First-principles data

crystal	symmetry	system	method	result
PdO2F	C2221, orthorhombic	in the NiO2F lattice	DFT-HSE06	computed band gap 0.0 eV
SbB3N4	Amm2, orthorhombic	-	GFN1-xTB (tight binding)	D(E) averaged from about 0.2 eV below to about 0.2 eV above E_F 0.162 states/eV per atom